Simulation summary

Compound & Symmetry & Case & Theory & Remark & Result \\
\hline
N-decorated V_O near the interface between Al$_2$O$_3$ and In$_{0.5}$Ga$_{0.5}$As(110) & - & 0.3 Å inside the amorphous Al$_2$O$_3$ layer, measured from interface 1 with the upper (110) face of In$_{0.5}$Ga$_{0.5}$As & HISS & one site in one model; one charge is only metastable; includes a wider rearrangement of the stack; the same calculation in HSE06 missed its lab check & (+2/+1) charge transition level above the VBM of In$_{0.5}$Ga$_{0.5}$As -1.05 eV; (+1/0) charge transition level above the VBM of In$_{0.5}$Ga$_{0.5}$As -0.15 eV \\
SiHCl$_3$* dissociation into SiHCl$_2$* and Cl* on Si-terminated TaSi$_2$(10-12) with 7.9 preadsorbed Br atoms per nm² & - & 1.53 nm² of surface per periodic cell & harmonic transition-state theory on optB88-vdW//rev-vdW-DF2 & the same calculation in rev-vdW-DF2 missed its lab check on clean surfaces' barriers; the surface itself rearranges; the layer has a lower arrangement that the search missed; the layer rearranges into a higher form than its reference, and a lower one may exist; may include a further rebuilding of the surface; only an estimate, as no saddle converged & log10(k$_1$/s⁻¹), forward step, T = 200 °C -14.7; log10(k$_1$/s⁻¹), forward step, T = 300 °C -10.1; log10(k$_1$/s⁻¹), forward step, T = 400 °C -6.9 \\
amorphous Ga-Zn oxide (Ga:Zn = 1:5) & - & O atom (of a hydroxyl; neighbours Zn at 1.99 Å (which has 4 O), Zn at 2.03 Å (4 O), Zn at 2.31 Å (5 O); H at 0.966 Å; 0.97 Å from the defect) at an O vacancy holding two H (charge +2; as one H on metal and a hydroxyl; the missing O was bonded to 4 Zn; nearest metals Zn at 1.9 Å, Zn at 1.9 Å, Zn at 2.3 Å, Zn at 2.9 Å and Zn at 3.1 Å) & HSE06 on r2SCAN geometries & such values missed their lab check; a learned potential made the glass & nuclear quadrupole coupling constant C_Q of ¹⁷O -6.97 MHz; quadrupolar asymmetry 0.72 \\
RuAl(110)/wz-AlN(0001)/RuAl(110) stack in short circuit & - & 8 cation planes thick, CsCl-type RuAl strained to fit the film, abrupt single-domain model, polarized from bottom to top, with one N vacancy in the outermost layer at the top interface, one per 83 Å², neutral cell, planes counted from the interface that the polarization points away from & r2SCAN+rVV10 & not checked against measurements; the electrode is strained by up to 6.2%; an electrode reconstructed & mean Bader charge per cation in cation plane 7 2.39 e; mean Bader charge per cation in cation plane 8 2.11 e \\
thermal ALD of Ni on Ni(111) from Ni(tmeda)Cl$_2$, then NH$_3$ & - & doses: 10 Pa for 2 s then 100 Pa for 10 s, with 5 s purges, tmeda: tetramethylethylenediamine & a mean-field microkinetic model on optB88-vdW//rev-vdW-DF2 (worse than guessing on published processes) & this model missed its lab check; depends on steps whose barriers are unknown; the model has no sink for the precursor's carbon, so any that stays limits growth; no sign that the precursor is stable; saturation is unsure, as dense layers rebuild the surface & highest temperature of the ALD window, scanned from 50 to 400 °C 400 °C \\
slab of Pca2_1 Hf$_{0.5}$Zr$_{0.5}$O$_2$(111) in contact on both sides with the (111) surface of short-circuited platinum electrodes & - & 6 cation planes thick, ordered alloy, fcc Pt strained to fit the film, abrupt single-domain model, polarization counted from cubic fluorite, with W in place of all the outermost cations and 1 O added for each outermost cation at its top interface, polarized toward the top interface & LDA on r2SCAN+rVV10 geometries & not checked against measurements; an electrode reconstructed; the film became distorted at an interface & through-thickness electric field in the film (positive along P, negative against it) -2.7 MV/cm \\
amorphous Ga$_2$O$_3$ (a-Ga$_2$O$_3$) & - & O atom (bonded to 2 Ga; to 3 Ga without the defect; 2.84 Å from the defect) at an O vacancy (charge 0; the missing O was bonded to 3 Ga; nearest metals Ga at 1.4 Å, Ga at 1.7 Å, Ga at 2.3 Å, Ga at 3.3 Å and Ga at 3.4 Å) & r2SCAN & not checked against measurements; a learned potential made the glass; includes a lasting rearrangement of the glass; with the core hole its sign may differ & O 1s XPS binding energy shift (initial-state approximation) referenced to the mean of all O sites in the defect-free film -0.60 eV; O 1s BE shift (initial state only, same atom, defective minus pristine) -0.46 eV \\
4H-SiC & P6$_3$mc, #186 & (Sc$_\text{Si}$–P$_\text{C}$) defect complex, 4H polytype, charge 0, on the C site with 4 Si at 1.89 Å and the Si site with 4 C at 1.88 to 1.89 Å, atom: P with 3 Si at 2.14 Å and 1 Sc at 2.43 Å, part of the defect & HSE06 ΔSCF on r2SCAN geometries & such values missed their lab check, which had only other elements & P 2p core-level binding energy shift relative to substitutional P on the Si site in charge state +1 -4.07 eV \\
isolated slab with 6 metal-atom layers built from bulk P21/c HfO$_2$ in the (001) orientation & - & 1 Mg_Hf and 1 V_O in a bare 2×1 cell of 53 Å², dopants in the first subsurface cation layer & PBEsol on r2SCAN+rVV10 geometries & the same calculation in r2SCAN+rVV10 missed its lab check & dopant segregation energy referenced to the mid-film site, negative when segregation is favored -0.988 eV per Mg \\
YAl$_3$N$_4$ & Cm, #8 & Sr$_\text{Y}$ defect, chemically ordered alloy & r2SCAN & - & unpaired electron count at charge +1 0.0; unpaired electron count at charge 0 1; unpaired electron count at charge -1 0.0 \\
ZrO2 & Pca21 & polar orthorhombic structure, axes b < c < a, in tension along [001], other stresses relaxed & r2SCAN & - & strain energy at 8.8% tensile strain 79.2 meV atom⁻¹; strain energy at 10% tensile strain 95.2 meV atom⁻¹ \\
α-cristobalite SiO$_2$(101) surface with 4.9 single silanol groups per nm² & - & band of the twist of CH2 bonded to C and Mo (mixed with the rock of CH3 bonded to C; one mode per cell) at the reacting site after the step O-MoCl4* + AlEt3 → O-MoEtCl3* + AlEt2Cl (earlier: MoCl5 binds at O-H and loses Cl as HCl), cell covering 1.6 square nanometres & PBEsol & not checked against measurements; another conformer than in r2SCAN+rVV10; the product may have lower forms & I$_{IR}$ per cell (E ⊥ surface) 5.0 km/mol \\
gas-phase ligand exchange Rh(Me-amd)(CO)2 + SiH3N(CH3)2 → Rh(N(CH3)2)(CO)2 + SiH3N(C(CH3)(NCH3))(CH3) & - & Me-amd: N,N'-dimethylacetamidinate & ωB97X-D3(BJ) & - & ΔS$_r$(T = 298 K, P = 1 bar) 4.5 J/(mol K); ΣZPE(products) − ΣZPE(reactants) 0.2 kJ/mol \\
aqueous cleavage of the Si-O bond of Si(OH)F2-OH by F⁻ with NH4⁺ & - & extra explicit H2O: 3, etchant: 1 mol/L, preassociated, mechanism: associative & r2SCAN-D4/SMD//B3LYP-D4 & this method missed its lab check & Gibbs free energy barrier at 25 °C (largest rise from the reactants or any preceding minimum) 45.6 kJ/mol; common logarithm of the transition-state theory (TST) rate per bond per second with 1 molar pre-associated etchant at 25 °C 4.8 \\
CHOH adsorbed on Ru(0001) with a precoverage of 2.9 CH$_2$CHCH$_2$ nm⁻² & - & 1.02 nm² of surface per periodic cell & r2SCAN+rVV10//rev-vdW-DF2 & the same calculation in rev-vdW-DF2 missed its lab check on clean surfaces; an adsorbed state may be short-lived & formation energy w.r.t. CH$_4$(g) + H$_2$O(g) + H$_2$(g) 1.49 eV; E$_{ads}$ − E$_{ads}$(clean surface), positive if weaker 0.29 eV \\
amorphous GeS2 & - & one Xe atom, at one cell's bottleneck, centred 2.59 Å from the nearest atom of the undisturbed glass, closest contact Xe to S 3.30 Å & transition-state theory on r2SCAN+rVV10 & not checked against measurements; a learned potential made the glass; the top is approximate, as no saddle converged; uncertain by an order of magnitude or more; a real film may be far more permeable & common logarithm of that cell's permeation coefficient in mol/(m s Pa) for a dilute gas at 25 °C -28.4; common logarithm of that cell's permeation coefficient in mol/(m s Pa) for a dilute gas at 200 °C -23.2; common logarithm of that cell's permeation coefficient in mol/(m s Pa) for a dilute gas at 400 °C -20.5 \\
GaAlSb2 & P-4m2 & Sc on Al's site, an ordered alloy & DD-RSH-CAM & - & only thermodynamically stable charge state 0.00 e \\
a-InZnO (In:Zn = 1:2) & - & O atom (neighbours Zn at 1.92 Å (which has 4 O), Zn at 1.92 Å (4 O), Zn at 2.01 Å (4 O), Zn at 2.20 Å (4 O)), defect-free quenched configuration #3, spectral broadening 1 eV, measured ZnO peak used as the energy calibration standard & LAK with a full core hole on r2SCAN geometries & not checked against measurements; a learned potential made the glass & O K-edge peak absorption cross section (single peak) 1.27 Mb \\
hydroxylated monoclinic HfO$_2$(-111) slab carrying 2.3 bridging and 2.3 terminal OH groups per square nanometer & - & gain peak (mostly the C-C stretch of CH bonded to two C and Ru) in the infrared difference spectrum (after less before, reacting groups only, field normal to the surface, 20 cm-1 line width) of the step O-H* + Ru(EtCp)(dmpd) → O-Ru(EtCp)* + Hdmpd (dmpd = 2,4-dimethylpentadienyl), cell covering 1.3 square nanometres & r2SCAN+rVV10 & such values missed their lab check in r2SCAN+rVV10; the product may have lower forms & harmonic vibrational frequency 1376 cm^-1 \\
Sb monomer at an A step (square microfacet) on Au(111) & - & - & transition-state theory on RPBE with r2SCAN+rVV10's prefactor & the same calculation in r2SCAN+rVV10 missed its lab check on barriers & hopping rate per path along the step edge, at its foot, at 25 °C 1900 s⁻¹; hopping rate per path along the step edge, at its foot, at 100 °C 130000 s⁻¹; hopping rate per path along the step edge, at its foot, at 250 °C 1.7e+07 s⁻¹; hopping rate per path along the step edge, at its foot, at 400 °C 2.5e+08 s⁻¹ \\
the reaction Rh(EtCp)(chd)(g) + 7 NH3(g) → Rh(s) + C6H6(g) + 7 HCN(g) + 25/2 H2(g) & - & chd: 1,3-cyclohexadiene & CCSD(T) with measured sublimation enthalpies & - & 298 K reaction enthalpy 11.92 eV \\
ferroelectric o-phase (Pca21) HfO$_2$ (001) layer between two grounded W (110) contacts & - & 8 cation planes thick, bcc W strained to fit the film, abrupt single-domain model, polarization counted from cubic fluorite, with 1 O added for each outermost cation at its top interface & TASK on r2SCAN+rVV10 geometries & not checked against measurements & ferroelectric modulation of the two-interface mean electron barrier (P↑ minus P↓) -0.54 eV \\
β-Si3N4(0001) with 6.0 NH2 and 6.0 NH per nm² & - & N atom (in C6H18N3Zr; bonded to 2 H and Zr; accepting an H bond from N) of the adsorbed product of the step N-Zr(NEtMe)3* + NH3 → N-Zr(NH2)(NEtMe)2* + HNEtMe (earlier: Zr(NEtMe)4 binds at N-H and loses NEtMe as HNEtMe), coverage 0.67 per nm² & r2SCAN on r2SCAN+rVV10 geometries & the product may have lower forms & Bader charge on N in the ground state -1.42 e; Bader charge on core-ionised N, counting the hole's positive charge -1.26 e; increase in the adsorbate's Bader electron population with the core hole (an overestimate of the charge transfer) 0.17 \\
hydroxylated α-Al2O3(0001), with 15.3 bridging OH per nm² & - & band of the rock of CH2 bonded to two C (the higher in wavenumber of 2 such; one mode per cell) at the reacting site after the step Ru(chd)(CO)3 → Ru(chd)(CO)2* + CO (chd = 1,3-cyclohexadiene), 1.4 nm² cell & r2SCAN+rVV10 & such values missed their lab check in r2SCAN+rVV10; the product may have lower forms & harmonic vibrational frequency 1046 cm^-1 \\